Computed values

crystal; space group; case; theory; remark; result; measured
CrB-type VB; Cmcm; r2SCAN structure, axes c < a < b; DFT (r2SCAN); -; "ρ₀λ product along a (constant mean free path approximation) 18.0 ×10⁻¹⁶ Ω m²; ρ₀λ product along b (constant mean free path approximation) 11.9 ×10⁻¹⁶ Ω m²; ρλ along the c axis at constant λ 11.8 ×10⁻¹⁶ Ω m²; ρ0λ from the directionally averaged conductivity in the constant-mean-free-path approximation 13.4 ×10⁻¹⁶ Ω m²"; -
zinc-blende InP; F-43m; Si on P's site, net spin 1 μB at charge 0 and 0 μB at charge -1; hybrid DFT (HSE06); -; "E(0/-) - E_VBM 0.19 eV; E_CBM - E(0/-) 1.16 eV"; InP (F-43m): defect level above the valence band = 0.03 eV (for Si, acceptor), defect level above the valence band = 31 meV (for Si, acceptor, approximate, deduced from luminescence)
single Cr atom on free-standing graphene with a single C vacancy (biaxial tension, 4%); -; where it lands, in a periodic sheet of 71 atoms; r²SCAN+rVV10; -; work function of the atom-bearing side 4.22 eV; -
hexagonal NbN (niobium nitride); P-6m2; Ru substituting for Nb (RuNb), rich limits set by the pure elements or spontaneous vacancies, ignoring other compounds; DFT (r2SCAN); not checked against measurements; "defect formation energy of dissolved Ru, Nb-rich chemical potentials, bulk Ru reference 3.82 eV; defect formation energy of dissolved Ru, N-rich chemical potentials, bulk Ru reference 1.16 eV"; -
amorphous ZrSiO4; -; reaction Si-O + H2O → Si-OH + H-O of one molecule with one Si-O bond, at one 1.67 Å bond picked for a low transition state, with the attacked Si bonded to 4 O, and the leaving O to 1 Si and 2 Zr at angles of 98° and 105° to the bond, at the transition state; r²SCAN+rVV10; a learned potential made the glass; "r(Si_attacked–O_leaving) 2.63 Å; distance from the molecule-derived O to the attacked Si site 1.76 Å; separation of the migrating hydrogen from the molecule-derived oxygen 1.00 Å; r(leaving O···transferred H) 1.72 Å"; -
amorphous gallium-zinc oxide (1:2 Ga:Zn); -; "Ga atom (neighbours O at 1.92, 1.93, 1.96 and 1.99 Å; H at 1.62 Å; nearest metal Zn at 2.97 Å; 1.62 Å from the defect) at an O vacancy holding two H (charge 0; as two H on metals; the missing O was bonded to 1 Ga and 3 Zn; nearest metals Zn at 1.6 Å, Ga at 1.9 Å, Zn at 1.9 Å, Zn at 3.0 Å and Zn at 3.2 Å)"; HSE06 on r²SCAN geometries; "such values missed their lab check; a learned potential made the glass; the sign means little, as η is near 1"; "⁷¹Ga NMR quadrupolar coupling parameter C_Q 16.9 MHz; η (EFG) 0.91"; -
clean m-HfO2(-111); -; C atom (bonded to 3 H and C) of intact adsorbed acetic acid, coverage 0.76 per nm²; PBEsol ΔSCF on r²SCAN+rVV10 geometries; "its lab check passed, but had no case like this; at best metastable, as a reacted form is lower"; C 1s core-electron binding energy (CEBE) from the adsorbate-free substrate's vacuum level on a scale anchored to one measured line 290.07 eV; -
SiHN(CH3)2* on NiSi(010) (Ni/Si termination, cell with b < a < c); -; -; rev-vdW-DF2; -; "q_Bader(ads) -0.16 e; work function shift on adsorption at 1 adsorbate per 1.16 nm² -0.80 eV; highest-frequency harmonic mode of the adsorbate 3019 cm-1"; -
a-InGaZnO4 (low density, 5.24 g/cc); -; "O atom (neighbours Zn at 2.07 Å (which has 4 O), Zn at 2.07 Å (4 O), In at 2.09 Å (4 O), In at 2.21 Å (5 O); 2.73 Å from the defect) at an O vacancy (charge +2; the missing O was bonded to 2 In, 1 Ga and 1 Zn; nearest metals Zn at 1.9 Å, Ga at 2.0 Å, In at 2.3 Å, In at 3.1 Å and In at 3.6 Å)"; LAK ΔSCF on r²SCAN geometries; "not checked against measurements; a learned potential made the glass; includes a lasting rearrangement of the glass; without the cell's charged background, about 0.2 eV higher per unit of positive charge"; ΔEB(O 1s) with respect to the pristine-film O average -0.15 eV; -
MoO2Cl2* → MoO2Cl* + Cl* on Mo(110) precovered with 10.7 O/nm²; -; 1.12 nm² cell; harmonic transition-state theory on optB88-vdW//rev-vdW-DF2; "the same calculation in rev-vdW-DF2 missed its lab check on clean surfaces' barriers; the layer has a lower arrangement that the search missed; the barrier may be far too high, as the path may not begin at the reactant's lowest pose; the layer rearranges into a higher form than its reference, and a lower one may exist; no saddle was found on the path; may be too fast, as any rise to the separated fragments isn't counted"; log10 γ (reaction probability per gas-phase collision with the surface, no blocking by the layer, 300 °C) 0.0; -
In-Ga-Zn oxide (amorphous, 2:3:1 metal atomic ratio); -; "O atom (bonded to 2 In and 1 Ga; to 2 In, 1 Ga and 1 Zn without the defect; 3.23 Å from the defect) at an O vacancy holding one H (charge -1; as H on metal; the missing O was bonded to 2 In, 1 Ga and 1 Zn; nearest metals In at 1.5 Å, In at 1.8 Å, In at 2.6 Å, In at 2.8 Å and Ga at 3.4 Å)"; HSE06 on r²SCAN geometries; "such values missed their lab check; a learned potential made the glass; metals trap two of the electrons, and in HSE06 such forms are almost never as stable as charge +1"; ¹⁷O quadrupole coupling C_Q (eQV_zz/h) 4.33 MHz; -
aqueous conversion of [Si(C7H4O3)(OH)3]⁻ (trigonal bipyramidal, singlet, ligand bound by 1 carboxyl O and 1 phenolic O) to [Si(C7H5O3)(OH)4]⁻ (trigonal bipyramidal, singlet, ligand bound by 1 phenolic O, protonated at carboxyl O); -; "balanced by liquid water; ligand, in any protonation state: salicylate"; ωB97M-V/SMD//B3LYP-D4 with no outer waters; not checked against measurements; standard Gibbs free energy change at 25 °C 32.0 kJ mol⁻¹; -